Compound & Case & Functional & Remark & Assigned motion's contribution to the vibrational band [%] \\
\hline
($\bar{1}$11) facet of monoclinic HfO$_{2}$ hydroxylated to 2.3 terminal and 2.3 bridging OH sites per nm² & band of the wag of CH2 bonded to C and S (mixed with the rock of CH3 bonded to C; one mode per cell) at the reacting site after the step OH* + EtSH → SEt* + H2O, 1.3 nm² cell & r²SCAN+rVV10 & the product may have lower forms & 60 \\
β-Si3N4(0001) with 6.0 NH2 and 6.0 NH per nm² & band of the Mo-N stretch of NH2 bonded to Mo (one mode per cell) at the reacting site after the step N-MoF5* + NH3 → N-MoF4(NH2)* + HF (earlier: MoF6 binds at N-H and loses F as HF; one surface proton had also moved), 1.5 nm² cell & r²SCAN+rVV10 & the product may have lower forms; less sure, as it couples to atoms that were held & 63 \\
OH-terminated α-cristobalite SiO$_{2}$(101) with 4.9 single Si-OH groups per nm² & band of the symmetric Hf-C stretch of CH bonded to two C and Hf (mixed with the skeletal bend at N bonded to two C and Hf; skeletal bend at HfH bonded to five C, N and O; 2 modes per cell) at the reacting site after the step O-Hf(C5H5)(NMe2)2* → O-HfH(C5H5)(NMe2)* + MeN=CH2 (earlier: HfCp(NMe2)3 binds at O-H and loses NMe2 as HNMe2), 1.6 nm² cell & r²SCAN+rVV10 & the product may have lower forms; less sure, as it couples to atoms that were held & 38 \\
(2×1) Si(001) with H termination everywhere else & band of the rock of SiH3 bonded to Si (2 modes per cell) at the reacting site after the step Si2H6(g) → Si2H5* + H* (at the two atoms of one dimer (bare Si and bare Ge)), 2.4 nm² cell & r²SCAN+rVV10 & the product may have lower forms & 65 \\
hydroxylated α-Al$_{2}$O$_{3}$(0001) surface with 15.3 bridging OH groups per nm² & band of the skeletal bend at CH bonded to two C and Hf (mixed with the skeletal bend at Hf bonded to six C and four O; bend of CH bonded to two C and Hf; the higher in wavenumber of 2 such; one mode per cell) at the reacting site after the step O-H* + Hf(MeCp)2Me(OMe) → O-Hf(MeCp)2(OMe)* + CH4, 1.4 nm² cell & r²SCAN+rVV10 & the product may have lower forms & 54 \\
otherwise H-covered Ge(001)-2×1, with its top layer of Si & band of the bend of SiH bonded to two Ge (mixed with the bend of H bonded to two Si; the lower in wavenumber of 2 such; one mode per cell) at the reacting site after the step Cl* + H* → HCl(g) (with both atoms from the first of two neighbouring top atoms that aren't dimerised (SiH-Cl and SiH-H); each site atom also has an outer H), 2.6 nm² cell & r²SCAN+rVV10 & the product may have lower forms & 55 \\
H-passivated Si$_{0.5}$Ge$_{0.5}$(100)-2×1 surface with one H atom per dimer atom & band of the bend of GeH bonded to Ge and two Si (mixed with the bend of GeH bonded to three Si; 2 modes per cell) at the reacting site before the step Si-H* + MoO2Cl2 → Si-MoO2Cl* + HCl, 1.2 nm² cell & r²SCAN+rVV10 & one random arrangement of the alloy & 74 \\
(10$\bar{1}$0) surface of GaN with one OH group bonded to each outermost gallium and one hydrogen atom to each outermost nitrogen & band of the torsion of OH bonded to Ga (mixed with the skeletal bend at NH bonded to three Ga; 6 modes per cell), 1.0 nm² cell & r²SCAN+rVV10 & less sure, as it couples to atoms that were held & 80 \\
sphalerite-type ZnS(110) with a 2:1 mix of molecular and dissociated (SH + H) H$_{2}$S, totaling one molecule per surface Zn & band of the bend of SH bonded to three Zn (mixed with the rock of SH2 bonded to Zn; bend of SH bonded to Zn; 5 modes per cell), 1.2 nm² cell & r²SCAN+rVV10 & - & 57 \\